Computed values

HSE06 (relaxed in HSE06) run on an O vacancy in amorphous In-Zn oxide (In:Zn = 2:1), 168-atom sample no. 8, Fermi level at the conduction band minimum, against ½O2 (remark: a learned potential made the glass; not checked against measurements; the highest saddle's energy is only estimated; corrected for the glass's own relaxation) finished: formation energy of the most stable site plus percolation barrier for migration, charge +2 = 2.59 eV
PBEsol run on Cu5 cluster on Ir(111), most stable configuration found, no reaction with the surface (remark: the same calculation in r2SCAN+rVV10 missed its lab check) finished: energy per atom to break the cluster up completely into isolated adatoms on the surface = 0.28 eV, ΔE for detaching one adatom to infinite separation on the surface = 0.45 eV, formation energy per atom with respect to bulk metal = 0.21 eV, per-atom atomization energy of the supported cluster, to free atoms and the bare surface = 3.86 eV, fragmentation energy, N → 3 + 2 atoms, both fragments adsorbed = 0.62 eV
r2SCAN+rVV10//rev-vdW-DF2 run on Ru(C2H5) adsorbed on the Ru (10-15) facet (remark: the same calculation in rev-vdW-DF2 missed its lab check) finished: formation energy, ΔE_form, using solid Ru, CH4 gas and H2 gas as references = 0.70 eV
transition-state theory on ωB97M-V//r2SCAN+rVV10 run on amorphous Si2N2O with 1.7 NH2, 3.4 OH and 3.4 NH per nm², reaction N-H* + HfCp(NMe2)3 → N-Hf(C5H5)(NMe2)2* + HNMe2 (HfCp(NMe2)3 = (cyclopentadienyl)tris(dimethylamido)hafnium), 1.18 nm² cell, gas at 10 Pa (remark: r2SCAN+rVV10 missed its lab check on sticking probabilities; a lower path may exist; its edge-sharing tetrahedra may be unusually reactive; one patch of a glass that a learned potential made; the slab has a lower form; with estimated vibrations) finished: log10 of the first-order rate constant for reaction of the adsorbed species, in s⁻¹, at 250 °C = 7.1
optB88-vdW//r2SCAN+rVV10 run on bare copper(111), reaction 2 C6H5S* → (C6H5S)2 at a full inhibitor layer of benzenethiol (bound by PhSH → C6H5S* + ½ H2; 5.4 per nm²), surface cell area 1.48 nm² (remark: r2SCAN+rVV10 missed its lab check on layers' densities and losses) finished: reaction energy including product desorption = 2.14 eV
transition-state theory on rev-vdW-DF2//r2SCAN+rVV10 run on hydroxylated m-ZrO2(-111) slab carrying 4.5 bridging OH per nm², reaction O-H* + MoO2Cl2 → O-MoO2Cl* + HCl at a full inhibitor layer of butylphosphonic acid (bound by BuPO3H2 + OH* → PC4H10O3* + H2O; 4.5 per nm²), A = 1.33 nm², P = 10 Pa (remark: not checked against measurements; from a constrained structure, not a true saddle; the final products' energy is unknown; the reference layer relaxed to a lower form; with estimated vibrations) finished: log10 of net reaction events per site per second at 250 °C, disregarding competing reactions = -32.4, log10 of net reaction events per site per second at 400 °C, disregarding competing reactions = -25.6, log10 of net reaction events per site per second at 550 °C, disregarding competing reactions = -21.2
r²SCAN run on CoSi2 (Fm-3m), fluorite-type structure, in compression along [110], other stresses relaxed (remark: past the first instability in r2SCAN) finished: ε_trans along [001] at ε_axial = −14% = 9.1 %, ε_trans along [001] at ε_axial = −16% = 9.8 %, ε_trans along [001] at ε_axial = −18% = 10.4 %, ε_trans along [001] at ε_axial = −20% = 11.1 %, ε_trans along [001] at ε_axial = −21% = 11.4 %, ε_trans along [001] at ε_axial = −22% = 11.6 %
r2SCAN-D4/SMD//B3LYP-D4 with no outer waters run on aqueous conversion of [MoO(HO2)(O2)2(H2O)]⁻ (roughly pentagonal bipyramidal, singlet, ligand bound by 5 O, protonated at O) to [MoO(H2O2)(O2)2(OH)]⁻ (pentagonal bipyramidal, singlet, ligand bound by 4 O and 1 OH, protonated at O and coordinated O), balanced by liquid water; ligand, in any protonation state: peroxide (remark: not checked against measurements) finished: standard-state Gibbs free energy change (25 °C) = 9.8 kJ/mol